Computed values

According to a collision-limit estimate on ωB97M-V//PBE0-D3(BJ), the gas-phase reaction W(CO)5(PEt3) → W(CO)4(PEt3) + CO (remark: not checked against measurements) has a log10 of an upper bound on the high-pressure rate constant in s⁻¹ (200 °C) of -1.7, a log10 of an upper bound on the high-pressure rate constant in s⁻¹ (300 °C) of 1.8 and a log10 of an upper bound on the high-pressure rate constant in s⁻¹ (400 °C) of 4.2. According to a collision-limit estimate on r2SCAN-D4//PBE0-D3(BJ), the gas-phase reaction SOCl2 → SCl2 + O (remark: not checked against measurements) has a log10 of an upper bound on the high-pressure rate constant in s⁻¹ (200 °C) of -33.4, a log10 of an upper bound on the high-pressure rate constant in s⁻¹ (300 °C) of -24.6 and a log10 of an upper bound on the high-pressure rate constant in s⁻¹ (400 °C) of -18.4. At the a collision-limit estimate on PBE0-D3(BJ) level, the gas-phase reaction [Sc(OMe)3]2 → 2 Sc(OMe)3 (remark: not checked against measurements) shows a log10 of an upper bound on the high-pressure rate constant in s⁻¹ (200 °C) of -6.7, a log10 of an upper bound on the high-pressure rate constant in s⁻¹ (300 °C) of -1.9 and a log10 of an upper bound on the high-pressure rate constant in s⁻¹ (400 °C) of 1.4. At the a collision-limit estimate on ωB97M(2)//PBE0-D3(BJ) level, the gas-phase reaction TiMe(OMe)3 → Ti(OMe)3 + Me (remark: not checked against measurements) shows a log10 of an upper bound on the high-pressure rate constant in s⁻¹ (200 °C) of -6.7, a log10 of an upper bound on the high-pressure rate constant in s⁻¹ (300 °C) of -2.0 and a log10 of an upper bound on the high-pressure rate constant in s⁻¹ (400 °C) of 1.2. At the a collision-limit estimate on CCSD(T)//PBE0-D3(BJ) level, the gas-phase reaction InCl3(OMe2) → InCl3 + Me2O (remark: not checked against measurements) shows a log10 of an upper bound on the high-pressure rate constant in s⁻¹ (200 °C) of 6.4, a log10 of an upper bound on the high-pressure rate constant in s⁻¹ (300 °C) of 8.3 and a log10 of an upper bound on the high-pressure rate constant in s⁻¹ (400 °C) of 9.7. At the a collision-limit estimate on r2SCAN-D4//PBE0-D3(BJ) level, the gas-phase reaction Al2Me6 → 2 AlMe3 (remark: not checked against measurements) shows a log10 of an upper bound on the high-pressure rate constant in s⁻¹ (200 °C) of 8.9, a log10 of an upper bound on the high-pressure rate constant in s⁻¹ (300 °C) of 10.6 and a log10 of an upper bound on the high-pressure rate constant in s⁻¹ (400 °C) of 11.7. At the a collision-limit estimate on ωB97M(2)//PBE0-D3(BJ) level, the gas-phase reaction Ti(iBu)(NMe2)3 → Ti(NMe2)3 + iBu (remark: not checked against measurements) shows a log10 of an upper bound on the high-pressure rate constant in s⁻¹ (200 °C) of -9.4, a log10 of an upper bound on the high-pressure rate constant in s⁻¹ (300 °C) of -4.2 and a log10 of an upper bound on the high-pressure rate constant in s⁻¹ (400 °C) of -0.5. At the a collision-limit estimate on PBE0-D3(BJ) level, the gas-phase reaction Hf(NHtBu)4 → Hf(NHtBu)3 + NHtBu (remark: not checked against measurements) shows a log10 of an upper bound on the high-pressure rate constant in s⁻¹ (200 °C) of -23.6, a log10 of an upper bound on the high-pressure rate constant in s⁻¹ (300 °C) of -15.8 and a log10 of an upper bound on the high-pressure rate constant in s⁻¹ (400 °C) of -10.4. According to a collision-limit estimate on r2SCAN-D4//PBE0-D3(BJ), the gas-phase reaction WF4Cl2 → WF4Cl + Cl (remark: not checked against measurements) has a log10 of an upper bound on the high-pressure rate constant in s⁻¹ (200 °C) of -17.7, a log10 of an upper bound on the high-pressure rate constant in s⁻¹ (300 °C) of -11.5 and a log10 of an upper bound on the high-pressure rate constant in s⁻¹ (400 °C) of -7.1. According to a collision-limit estimate on ωB97M-V//PBE0-D3(BJ), the gas-phase reaction SiCl2(OH)2 → SiCl2(OH) + OH (remark: not checked against measurements) has a log10 of an upper bound on the high-pressure rate constant in s⁻¹ (200 °C) of -42.2, a log10 of an upper bound on the high-pressure rate constant in s⁻¹ (300 °C) of -31.6 and a log10 of an upper bound on the high-pressure rate constant in s⁻¹ (400 °C) of -24.1. At the a collision-limit estimate on r2SCAN-D4//PBE0-D3(BJ) level, the gas-phase reaction InCl2(NH2) → InCl(NH2) + Cl (remark: not checked against measurements) shows a log10 of an upper bound on the high-pressure rate constant in s⁻¹ (200 °C) of -23.5, a log10 of an upper bound on the high-pressure rate constant in s⁻¹ (300 °C) of -16.4 and a log10 of an upper bound on the high-pressure rate constant in s⁻¹ (400 °C) of -11.4. At the a collision-limit estimate on r2SCAN-D4//PBE0-D3(BJ) level, the gas-phase reaction Cu(hfac)(vtms) → Cu(vtms) + hfac (hfac: hexafluoroacetylacetonato, vtms: vinyltrimethylsilane) (remark: not checked against measurements) shows a log10 of an upper bound on the high-pressure rate constant in s⁻¹ (200 °C) of -34.2, a log10 of an upper bound on the high-pressure rate constant in s⁻¹ (300 °C) of -24.4 and a log10 of an upper bound on the high-pressure rate constant in s⁻¹ (400 °C) of -17.6. At the a collision-limit estimate on r2SCAN-D4//PBE0-D3(BJ) level, the gas-phase reaction Zr(OiPr)4 → Zr(OiPr)3 + OiPr (remark: not checked against measurements) shows a log10 of an upper bound on the high-pressure rate constant in s⁻¹ (200 °C) of -29.9, a log10 of an upper bound on the high-pressure rate constant in s⁻¹ (300 °C) of -21.1 and a log10 of an upper bound on the high-pressure rate constant in s⁻¹ (400 °C) of -14.8. At the a collision-limit estimate on ωB97M-V//PBE0-D3(BJ) level, the gas-phase reaction Nb(NtBu)(OH)3 → Nb(NtBu)(OH)2 + OH (remark: not checked against measurements) shows a log10 of an upper bound on the high-pressure rate constant in s⁻¹ (200 °C) of -34.6, a log10 of an upper bound on the high-pressure rate constant in s⁻¹ (300 °C) of -25.2 and a log10 of an upper bound on the high-pressure rate constant in s⁻¹ (400 °C) of -18.7. At the a collision-limit estimate on CCSD(T)//PBE0-D3(BJ) level, the gas-phase reaction AlCl(OH)2 → AlCl(OH) + OH (remark: not checked against measurements) shows a log10 of an upper bound on the high-pressure rate constant in s⁻¹ (200 °C) of -41.1, a log10 of an upper bound on the high-pressure rate constant in s⁻¹ (300 °C) of -30.8 and a log10 of an upper bound on the high-pressure rate constant in s⁻¹ (400 °C) of -23.6. At the a collision-limit estimate on r2SCAN-D4//PBE0-D3(BJ) level, the gas-phase reaction TaF4Cl → TaF3Cl + F (remark: not checked against measurements) shows a log10 of an upper bound on the high-pressure rate constant in s⁻¹ (200 °C) of -45.7, a log10 of an upper bound on the high-pressure rate constant in s⁻¹ (300 °C) of -34.6 and a log10 of an upper bound on the high-pressure rate constant in s⁻¹ (400 °C) of -26.8. According to a collision-limit estimate on PBE0-D3(BJ), the gas-phase reaction Ru(PhEt)(cod) → Ru(PhEt) + cod (PhEt: ethylbenzene, cod: 1,5-cyclooctadiene) (remark: not checked against measurements) has a log10 of an upper bound on the high-pressure rate constant in s⁻¹ (200 °C) of -17.9, a log10 of an upper bound on the high-pressure rate constant in s⁻¹ (300 °C) of -11.0 and a log10 of an upper bound on the high-pressure rate constant in s⁻¹ (400 °C) of -6.2. At the a collision-limit estimate on r2SCAN-D4//PBE0-D3(BJ) level, the gas-phase reaction Rh(EtCp)(chd) → Rh(EtCp) + chd (chd: 1,3-cyclohexadiene) (remark: not checked against measurements) shows a log10 of an upper bound on the high-pressure rate constant in s⁻¹ (200 °C) of -17.7, a log10 of an upper bound on the high-pressure rate constant in s⁻¹ (300 °C) of -10.9 and a log10 of an upper bound on the high-pressure rate constant in s⁻¹ (400 °C) of -6.1. At the a collision-limit estimate on CCSD(T)//PBE0-D3(BJ) level, the gas-phase reaction TaCl4(OEt) → TaCl3(OEt) + Cl (remark: not checked against measurements) shows a log10 of an upper bound on the high-pressure rate constant in s⁻¹ (200 °C) of -24.4, a log10 of an upper bound on the high-pressure rate constant in s⁻¹ (300 °C) of -17.2 and a log10 of an upper bound on the high-pressure rate constant in s⁻¹ (400 °C) of -12.1. At the a collision-limit estimate on r2SCAN-D4//PBE0-D3(BJ) level, the gas-phase reaction MnCp(CO)2(PEt3) → MnCp(CO)(PEt3) + CO (remark: not checked against measurements; the functionals disagree widely) shows a log10 of an upper bound on the high-pressure rate constant in s⁻¹ (200 °C) of -6.5, a log10 of an upper bound on the high-pressure rate constant in s⁻¹ (300 °C) of -1.9 and a log10 of an upper bound on the high-pressure rate constant in s⁻¹ (400 °C) of 1.3. According to a collision-limit estimate on ωB97M-V//PBE0-D3(BJ), the gas-phase reaction Ag(hfac)(PMe3) → Ag(hfac) + PMe3 (hfac: hexafluoroacetylacetonato) (remark: not checked against measurements) has a log10 of an upper bound on the high-pressure rate constant in s⁻¹ (200 °C) of 0.2, a log10 of an upper bound on the high-pressure rate constant in s⁻¹ (300 °C) of 3.3 and a log10 of an upper bound on the high-pressure rate constant in s⁻¹ (400 °C) of 5.5. At the a collision-limit estimate on PBE0-D3(BJ) level, the gas-phase reaction Te(OtBu)2 → Te(OtBu) + OtBu (remark: not checked against measurements) shows a log10 of an upper bound on the high-pressure rate constant in s⁻¹ (200 °C) of -5.1, a log10 of an upper bound on the high-pressure rate constant in s⁻¹ (300 °C) of -0.7 and a log10 of an upper bound on the high-pressure rate constant in s⁻¹ (400 °C) of 2.5. At the a collision-limit estimate on PBE0-D3(BJ) level, the gas-phase reaction GaEt3(SMe2) → GaEt3 + Me2S (remark: not checked against measurements) shows a log10 of an upper bound on the high-pressure rate constant in s⁻¹ (200 °C) of 11.8 and a log10 of an upper bound on the high-pressure rate constant in s⁻¹ (300 °C) of 12.9. At the a collision-limit estimate on ωB97M-V//PBE0-D3(BJ) level, the gas-phase reaction SeMe(OMe) → SeMe + OMe (remark: not checked against measurements) shows a log10 of an upper bound on the high-pressure rate constant in s⁻¹ (200 °C) of -5.7, a log10 of an upper bound on the high-pressure rate constant in s⁻¹ (300 °C) of -1.6 and a log10 of an upper bound on the high-pressure rate constant in s⁻¹ (400 °C) of 1.3. At the a collision-limit estimate on r2SCAN-D4//PBE0-D3(BJ) level, the gas-phase reaction Sr(guan)2 → Sr(guan) + guan (guan: N,N'-diisopropyl-2-dimethylamidoguanidinato) (remark: not checked against measurements) shows a log10 of an upper bound on the high-pressure rate constant in s⁻¹ (200 °C) of -19.4, a log10 of an upper bound on the high-pressure rate constant in s⁻¹ (300 °C) of -12.2 and a log10 of an upper bound on the high-pressure rate constant in s⁻¹ (400 °C) of -7.2. According to a collision-limit estimate on ωB97M-V//PBE0-D3(BJ), the gas-phase reaction BCl(NH2)2 → BCl(NH2) + NH2 (remark: not checked against measurements) has a log10 of an upper bound on the high-pressure rate constant in s⁻¹ (200 °C) of -41.4, a log10 of an upper bound on the high-pressure rate constant in s⁻¹ (300 °C) of -30.9 and a log10 of an upper bound on the high-pressure rate constant in s⁻¹ (400 °C) of -23.6. At the a collision-limit estimate on ωB97M(2)//PBE0-D3(BJ) level, the gas-phase reaction MgCp(NiPr2) → MgCp + NiPr2 (remark: not checked against measurements) shows a log10 of an upper bound on the high-pressure rate constant in s⁻¹ (200 °C) of -13.7, a log10 of an upper bound on the high-pressure rate constant in s⁻¹ (300 °C) of -8.0 and a log10 of an upper bound on the high-pressure rate constant in s⁻¹ (400 °C) of -4.0. At the a collision-limit estimate on ωB97M(2)//PBE0-D3(BJ) level, the gas-phase reaction PbBr2 → PbBr + Br (remark: not checked against measurements; spin-orbit coupling is treated only roughly) shows a log10 of an upper bound on the high-pressure rate constant in s⁻¹ (200 °C) of -14.7, a log10 of an upper bound on the high-pressure rate constant in s⁻¹ (300 °C) of -9.4 and a log10 of an upper bound on the high-pressure rate constant in s⁻¹ (400 °C) of -5.7. According to a collision-limit estimate on PBE0-D3(BJ), the gas-phase reaction AlCl2(OiPr) → AlCl(OiPr) + Cl (remark: not checked against measurements) has a log10 of an upper bound on the high-pressure rate constant in s⁻¹ (200 °C) of -35.5, a log10 of an upper bound on the high-pressure rate constant in s⁻¹ (300 °C) of -26.3 and a log10 of an upper bound on the high-pressure rate constant in s⁻¹ (400 °C) of -19.9. According to a collision-limit estimate on ωB97M(2)//PBE0-D3(BJ), the gas-phase reaction Zr(MeCp)(OH)3 → Zr(MeCp)(OH)2 + OH (remark: not checked against measurements) has a log10 of an upper bound on the high-pressure rate constant in s⁻¹ (200 °C) of -36.3, a log10 of an upper bound on the high-pressure rate constant in s⁻¹ (300 °C) of -26.9 and a log10 of an upper bound on the high-pressure rate constant in s⁻¹ (400 °C) of -20.3. At the a collision-limit estimate on ωB97M(2)//PBE0-D3(BJ) level, the gas-phase reaction WO2(OtBu)2 → WO2(OtBu) + OtBu (remark: not checked against measurements) shows a log10 of an upper bound on the high-pressure rate constant in s⁻¹ (200 °C) of -30.5, a log10 of an upper bound on the high-pressure rate constant in s⁻¹ (300 °C) of -21.5 and a log10 of an upper bound on the high-pressure rate constant in s⁻¹ (400 °C) of -15.2. According to a collision-limit estimate on PBE0-D3(BJ), the gas-phase reaction Ti(OMe)3(OtBu) → Ti(OMe)3 + OtBu (remark: not checked against measurements) has a log10 of an upper bound on the high-pressure rate constant in s⁻¹ (200 °C) of -21.3, a log10 of an upper bound on the high-pressure rate constant in s⁻¹ (300 °C) of -13.9 and a log10 of an upper bound on the high-pressure rate constant in s⁻¹ (400 °C) of -8.6.